SCAN run on (110) half-Heusler BiCoZr surface, film thickness 6.6 Å finished: electron affinity = 4.0 eV
DFT (PBEsol) run on (001) FeSi-type chromium monosilicide surface, film thickness 6.8 Å (remark: doubtful) finished: average nearest-neighbor distance ⟨d_NN⟩ = 2.307 angstrom, z_max − z_min of the slab's atomic positions = 5.411 angstrom, closest atom–atom distance = 2.197 angstrom
DFT (PBEsol) run on (110) NiCoMn2 surface (space group P4/mmm), film thickness 8.1 Å finished: average nearest-neighbor distance ⟨d_NN⟩ = 2.388 angstrom, z_max − z_min of the slab's atomic positions = 6.110 angstrom, closest atom–atom distance = 2.311 angstrom
DFT (PBEsol) run on (11-20) WC-type molybdenum mononitride surface (space group P-6m2), film thickness 8.6 Å finished: vacuum work function = 4.4 eV [measured: MoN (phase not stated): work function = 5.33 eV (capacitor top electrode material)]
DFT (PBE) run on Cd3F2BrCl3 (space group Fmm2) finished: mass density = 3.568 g/cm3, average nearest-neighbor distance ⟨d_NN⟩ = 2.381 angstrom, a-axis length = 8.561 angstrom, b = 11.25 angstrom, c lattice constant = 10.86 angstrom, mean interatomic distance between bromine and its 3 nearest neighbouring atoms = 2.804 angstrom
PET-OMat-S+D3(BJ) (machine-learned potential) run on Ga2SeS (space group P6_3mc), neutral vacant selenium site (Va_{Se}), (0001) biaxial strain ε = -1.5%, 32-atom cell, relative to the pure elements finished: defect formation enthalpy ΔH_f = 2.4 eV
DFT (r2SCAN) run on NbMoC2 (space group P-3m1), neutral Nb vacancy, 36-atom cell finished: density of electronic states g(E) within roughly 0.4 eV on either side of the Fermi level = 0.553 states/eV per atom
DFT (r2SCAN) run on niobium subcarbide (space group P-3m1), -1% biaxial strain in the (0001) plane finished: density of electronic states g(E) within roughly 0.4 eV on either side of the Fermi level = 0.393 states/eV per atom
PBEsol0 run on Sb2STe2 (space group R3m) finished: computed largest gap near E_F = 1.155 eV, computed HOMO-LUMO energy gap ΔE_HL = 1.155 eV
PBE+D3(BJ) run on In5GaTe3Se3 (space group Cm), sheet, 1 layer finished: ΔE_f = -0.3 eV per atom
DFT (PBEsol) run on Ni2Zr4N (space group Fd-3m) finished: density of electronic states g(E) within roughly 0.4 eV on either side of the Fermi level = 0.952 states/eV per atom
PBE+D3(BJ) run on (100) Cs3BrI2 surface (space group Cmmm), film thickness 6.3 Å finished: computed smallest valence-to-conduction band gap at the same k-point = 3.888 eV
DFT (PBEsol) run on 312 MAX phase Ti3C2Ge, carbon-site boron (B_{C}), B doping level: 8.33% finished: density of electronic states g(E) within roughly 0.4 eV on either side of the Fermi level = 0.287 states/eV per atom
HSE06@PBE run on (110) Sn2S3Se surface (space group Imm2), film thickness 5.2 Å finished: computed E_g = 2.0 eV
DFT (PBE) run on SnSb2Te4 (space group R-3m), 2D slab, thickness 1 layer finished: IP = 4.9 eV
PET-OMAD-S (machine-learned potential) run on SrMgSe2 (space group P4/mmm), (110) surface, 14.8 Å film finished: surface energy per unit area = 0.2 J m⁻²
rev-vdW-DF2 run on indium monotelluride (space group P-6m2), neutral vacant tellurium site (Va_{Te}) (site 2 of 2), 32-atom supercell, Te-rich conditions (remark: doubtful) finished: defect formation enthalpy ΔH_f = 2.2 eV
DFT-LDA run on Al3Ga2P5 (space group Cm), aluminum-site zinc (Zn_{Al}) (site 1 of 3), Zn doping level: 16.7% (remark: doubtful: the cells may differ in a second way, such as a distortion that only some of them made, so their differences needn't come from the stated change) finished: computed largest gap near E_F = 1.406 eV
rev-vdW-DF2 run on γ-TiCu (space group P4/nmm), (001) surface, 5.8 Å film finished: density of electronic states g(E) within roughly 0.2 eV on either side of the Fermi level = 2.273 states/eV per atom
revPBE+D3(BJ) run on InTeI (space group P2_1/c), 2D slab, 2 layers thick finished: electron affinity = 4.4 eV
Stillinger-Weber (force field) run on ZnCd3Te3S (space group R3m) finished: bulk modulus = 50 GPa
DFT (PBE) run on Al2InPAs2 (space group Cm), neutral vacant arsenic site (Va_{As}), simulation box of 30 atoms finished: computed largest gap near E_F = 0.884 eV, computed HOMO-LUMO energy gap ΔE_HL = 0.000 eV
DFT-LDA run on MnInPCl (space group R3m), 2D slab, thickness 1 layer finished: magnetization M = 0.7 Bohr magnetons per atom
DFT (PBEsol) run on Al2InBP4 (space group Pm) (remark: doubtful: it includes the strain energy of another functional's geometry) finished: ΔE_f = -0.3 eV per atom